Br1 F4 Li1 [C2/c] by r2SCAN shifted to the HSE06 gap -> real part of the refractive index for E ∥ b at 589 nm 1.57, principal refractive index at 589 nm (axis inclined 37° to c) 1.65, refractive index at 589 nm in a direction 11° from the a axis 1.82
At1 Fr3 O6 Rb2 [C2/m] by r2SCAN shifted to the HSE06 gap -> refractive index at 589 nm in a direction 4° from the a axis 1.91, real part of the refractive index for E ∥ b at 589 nm 1.93, n (λ = 589 nm, E nearly ⊥ ab) 1.95